First-principles data

half-Heusler RuZrTe by WC -> harmonic average of the effective mass of holes over crystal directions 0.714 mₑ
Al2CuAgTe4 (I-42m) by DFT (PBEsol) -> harmonic average of the effective mass of holes over crystal directions 0.205 mₑ, shear modulus (VRH average) 20.51 GPa, aggregate Young's modulus Y (VRH) 54.65 GPa, elastic constant C11 71.62 GPa, elastic constant C12 46.58 GPa, elastic constant C13 45.08 GPa
CsRbPdH4 (Pmmm) by r²SCAN+SOC (remark: doubtful) -> harmonic average of the effective mass of holes over crystal directions 0.972 mₑ
Sn2HfSiO8 (Cmmm) by DFT-LDA -> harmonic average of the effective mass of holes over crystal directions 1.721 mₑ
SbOCl2Br (C2/m) by r2SCAN meta-GGA -> harmonic average of the effective mass of holes over crystal directions 2.058 mₑ
Ag2TeI6 (R-3) by rVV10 -> harmonic average of the effective mass of holes over crystal directions 0.894 mₑ, shear modulus (VRH average) 8.14 GPa, aggregate Young's modulus Y (VRH) 21.67 GPa, elastic constant C11 36.45 GPa, elastic constant C12 17.43 GPa
PbZnSr2S4 (P2/m) by r2SCAN meta-GGA -> harmonic average of the effective mass of holes over crystal directions 0.672 mₑ
CuNaC2 (P4/mmm) by DFT (PBEsol) (remark: doubtful) -> harmonic average of the effective mass of holes over crystal directions 1.597 mₑ
Ga2AlK3Sb3H3 (Cm) by DFT (PBEsol) (remark: doubtful) -> harmonic average of the effective mass of holes over crystal directions 0.178 mₑ
CuLuOTe (P4/nmm) by LDA+U (remark: doubtful) -> harmonic average of the effective mass of holes over crystal directions 0.385 mₑ
ZrBaAs2O8 (P-3) by rMS-RPBEl -> harmonic average of the effective mass of holes over crystal directions 2.160 mₑ
TaScCa2O6 (P4/mmm) by LAK (remark: doubtful) -> harmonic average of the effective mass of holes over crystal directions 0.803 mₑ
Be2SrPAs (I4mm) by TM -> harmonic average of the effective mass of holes over crystal directions 0.188 mₑ
Cd4HgSe5 (I-4) by r2SCAN meta-GGA -> harmonic average of the effective mass of holes over crystal directions 0.173 mₑ
Zn3SeTe2 (Cc) by r2SCAN meta-GGA -> harmonic average of the effective mass of holes over crystal directions 0.246 mₑ, shear modulus (VRH average) 26.70 GPa, aggregate Young's modulus Y (VRH) 68.81 GPa, Poisson's ratio from the Hill-averaged bulk and shear moduli 0.288, polycrystalline longitudinal sound velocity 4.028 km/s, polycrystalline shear wave velocity 2.196 km/s
AgSbS2 (Pnma) by r²SCAN+D3(BJ) -> harmonic average of the effective mass of holes over crystal directions 1.343 mₑ
Hg3AsClI2 (Pm) by r²SCAN+SOC -> harmonic average of the effective mass of holes over crystal directions 0.154 mₑ
Mo3S3Se2Te (P3m1) by GFN1-xTB (tight binding) (remark: doubtful: it relaxed to a cell whose proportions differ from the given one's by over 8%) -> harmonic average of the effective mass of holes over crystal directions 0.900 mₑ, shear modulus (VRH average) 32.96 GPa, aggregate Young's modulus Y (VRH) 82.44 GPa, elastic constant C11 144.5 GPa, elastic constant C12 22.93 GPa
Zn3PbSSe3 (Cm) by TASK -> harmonic average of the effective mass of holes over crystal directions 0.697 mₑ
CaInAlCl2F4 (C2) by DFT (PBEsol) -> harmonic average of the effective mass of holes over crystal directions 1.076 mₑ, shear modulus (VRH average) 7.56 GPa, aggregate Young's modulus Y (VRH) 20.42 GPa, maximum phonon frequency at Γ (simulation cell) 601.5 1/cm, ΔH_mix relative to CaInAlF6 (P312) and CaInAlCl6 (P312) -24.02 meV per atom, Poisson's ratio from the Hill-averaged bulk and shear moduli 0.350
ZnSiN2 (R3m) by PBEsol+U -> harmonic average of the effective mass of holes over crystal directions 0.667 mₑ
IrKCs2Br6 (Fm-3m) by MS-PBEl -> harmonic average of the effective mass of holes over crystal directions 3.367 mₑ
Tl2Ga2S3Se (Cm) by rVV10 -> harmonic average of the effective mass of holes over crystal directions 0.685 mₑ
Hg3Mg3Se2S4 (Cm) by DFT-LDA -> harmonic average of the effective mass of holes over crystal directions 0.286 mₑ